DFT results

TaO2 (space group P-3m1) / r2SCAN+D3(BJ) / density of states N(E) averaged over approximately EF ± 0.2 eV 0.704 states/eV per atom / mean carrier speed at the Fermi energy 3.099 10⁵ m/s
Ag-Al compound AgAl5 (space group P4/mmm, #123) / r2SCAN meta-GGA / B0 97 GPa
ScCuSSe (space group C2/m, #12) / HSE06 hybrid DFT / cell volume per atom 19.9 Å³ per atom
Cd2Sn3ZnO6 (space group P4mm) / r2SCAN-L (remark: doubtful: it includes the strain energy of another functional's geometry) / ΔHf -1.18 eV atom⁻¹
potassium lanthanum niobium oxide (KLa2NbO6) (space group R3, #146) / HSE06+BSE (remark: doubtful) / binding energy E_bind of the lowest momentum-direct exciton 1.265 eV / lowest optically allowed excitonic transition energy 4.575 eV / strong-absorption edge at α = 10 × 10⁴ cm⁻¹ 4.522 eV / reflectivity at 589 nm 12.54 % / index of refraction at 589 nm 2.096
Ca-Pb compound CaPb3 (space group Pm-3m, #221), biaxial ε∥ = -3%, (001) plane / DFT (PBEsol) / strain energy per atom 9.136 meV per atom / mean in-plane stress (negative in compression) -1.769 GPa
Ni-Au-Ag-Ga compound Ni3Au2AgGa2 (space group Amm2, #38) / PET-OMat-S (machine-learned potential) / cell volume per atom 14.6 Å³ per atom
Cr2PdB2 (space group Immm) / r2SCAN-L (remark: not the ground state; doubtful: it includes the strain energy of another functional's geometry) / ΔHf -0.02 eV atom⁻¹
MgBe3SeTe3 (space group R3m, #160) / GW (G0W0@r2SCAN) / calculated band-gap energy 3.18 eV
In4SbSe3 (space group I4/mmm), -0.5% biaxial strain in the (001) plane / DFT (PBEsol) / cell volume per atom 25.0 Å³ per atom
Sn2ZrS4Te2 (space group P-3m1, #164) / r2SCAN+rVV10 / cell parameter a 3.794 Å / lattice parameter c 18.79 Å / mass per unit volume 5.047 g cm⁻³ / ⟨dNN⟩ 2.671 Å / shortest bond length from S to its first coordination sphere 2.597 Å / longest S–neighbour distance in the first coordination sphere 2.616 Å
strontium mercury phosphide (SrHg5P4) (space group P-3m1, #164) / optB86b-vdW (remark: doubtful: it includes the strain energy of another functional's geometry) / ΔHf 0.00 eV atom⁻¹